First-principles data

Task: estimate the DFT-r2SCAN result for KSi2P3 [C2/c].
Answer: average Bader volume of K 21.9 Å³, average Bader volume of Si 8.8 Å³ and average Bader volume of P 32.0 Å³

Q: What does DFT-r2SCAN give for Y3Ga2Al [Pnma]?
A: The average Bader volume of Y is 18.7 Å³, the average Bader volume of Ga is 34.4 Å³ and the average Bader volume of Al is 20.7 Å³.

Q: What does DFT-r2SCAN give for BaSrAg [C2/m]?
A: The average Bader volume of Ba is 40.0 Å³, the average Bader volume of Sr is 35.9 Å³ and the average Bader volume of Ag is 45.7 Å³.

Task: estimate the DFT-r2SCAN result for Ho5Rh3 [P6_3/mcm].
Answer: average Bader volume of Ho 18.5 Å³ and average Bader volume of Rh 29.1 Å³

Task: estimate the r2SCAN+rVV10 result for La4Bi3Sb [P2/c].
Answer: average Bader volume of La 25.0 Å³, average Bader volume of Bi 47.2 Å³ and average Bader volume of Sb 46.0 Å³

Q: What does r2SCAN+rVV10 give for C11H11ClO3 [P2_1]?
A: The average Bader volume of C is 10.0 Å³, the average Bader volume of H is 6.2 Å³, the average Bader volume of O is 15.8 Å³ and the average Bader volume of Cl is 28.3 Å³.

Q: What does DFT-r2SCAN give for AgIn2 [Fm-3m]?
A: The average Bader volume of Ag is 22.6 Å³ and the average Bader volume of In is 24.9 Å³.

Q: What does DFT-r2SCAN give for MgRuTeO6 [P4_2nm]?
A: The average Bader volume of Mg is 4.4 Å³, the average Bader volume of Ru is 10.7 Å³, the average Bader volume of Te is 8.9 Å³ and the average Bader volume of O is 12.2 Å³.

Q: What does DFT-r2SCAN give for IrCuZn3 [C2/m]?
A: The average Bader volume of Ir is 19.1 Å³, the average Bader volume of Cu is 12.7 Å³ and the average Bader volume of Zn is 11.6 Å³.

Task: estimate the DFT-r2SCAN result for Ta14WRu [Cmmm].
Answer: average Bader volume of Ta 17.2 Å³, average Bader volume of W 19.8 Å³ and average Bader volume of Ru 20.0 Å³

Q: What does DFT-r2SCAN give for ErCo12B6 [R-3m]?
A: The average Bader volume of Er is 14.9 Å³, the average Bader volume of Co is 10.3 Å³ and the average Bader volume of B is 7.7 Å³.

Q: What does DFT-r2SCAN give for TlSCN [Pbcm]?
A: The average Bader volume of Tl is 29.7 Å³, the average Bader volume of C is 11.1 Å³, the average Bader volume of N is 19.2 Å³ and the average Bader volume of S is 26.9 Å³.